Computed values

Cl substituting for Si at the coherent interface of C54 TiSi2(001) with O-terminated α-quartz SiO2(0001), one solute atom per 0.59 nm², matched at 1:1 surface cells, rotated by 0.1°, SiO2 strained by -2.9% and -3.4%, with a the shortest axis and c the longest by r²SCAN (remark: not checked against measurements; an idealized interface, with no sites tried inside the SiO2; the fracture surfaces are metastable; the host has moments that may be an artifact; the conductor would break within itself first; the bare oxygen-rich face may have a lower form) -> free-surface segregation energy from a substitutional site in bulk TiSi2 (negative if bound) (solute on the TiSi2 fracture surface) -3.92 eV
Mn substituting for Si at the coincidence interface of C54 TiSi2(001) with Si-terminated 3C-SiC(111), one solute atom per 0.59 nm², matched at 3:7 surface cells, rotated by 10.7°, SiC strained by 1.6% and 1%, with a the shortest axis and c the longest by r²SCAN (remark: not checked against measurements; an idealized interface, with no sites tried inside the SiC; includes a transfer of charge that parted faces wouldn't have) -> free-surface segregation energy from a substitutional site in bulk TiSi2 (negative if bound) (solute on the SiC fracture surface) -0.94 eV
S substituting for Si at the metastable form of the coincidence interface of C54 TiSi2(001) with N-terminated wurtzite AlN(000-1), one solute atom per 0.79 nm², matched at 4:9 surface cells, rotated by 0.1°, AlN strained by 2.5% and 1.9%, with a the shortest axis and c the longest by r²SCAN (remark: not checked against measurements; an idealized interface, with no sites tried inside the AlN; the clean interface may be only metastable; the conductor would break within itself first; includes a transfer of charge that parted faces wouldn't have) -> free-surface segregation energy from a substitutional site in bulk TiSi2 (negative if bound) (solute on the AlN fracture surface) 0.12 eV
P substituting for Si at the coincidence interface of C54 TiSi2(001) with Ru(0001), 1 solute atom per 0.79 nm², 1:3 surface cell match, 29.9° rotation, Ru strained by 2% and 1.4%, a < b < c setting by r²SCAN (remark: not checked against measurements; an idealized interface, with no sites tried inside the Ru; the conductor would break within itself first) -> free-surface segregation energy from a substitutional site in bulk TiSi2 (negative if bound) (solute on the TiSi2 fracture surface) -0.42 eV
S substituting for Ti at the coincidence interface of C54 TiSi2(001) with bcc Ta(110), one solute atom per 1.18 nm², matched at 6:15 surface cells, rotated by 10.7°, Ta strained by 1.6% and 0.2%, with a the shortest axis and c the longest by r²SCAN (remark: not checked against measurements; an idealized interface, with no sites tried inside the Ta; the conductor would break within itself first) -> free-surface segregation energy from a substitutional site in bulk TiSi2 (negative if bound) (solute on the Ta fracture surface) -6.78 eV
S substituting for Ti at the coincidence interface of C54 TiSi2(001) with Ti-terminated TiN(111), one solute atom per 1.38 nm², matched at 7:19 surface cells, rotated by 4.2°, TiN strained by -3.1% and -3.6%, with a the shortest axis and c the longest by r²SCAN (remark: not checked against measurements; an idealized interface, with no sites tried inside the TiN; may not be fully relaxed; the host has moments that may be an artifact; the interface was relaxed in a higher electronic state; the conductor would break within itself first) -> free-surface segregation energy from a substitutional site in bulk TiSi2 (negative if bound) (solute on the TiSi2 fracture surface) -5.58 eV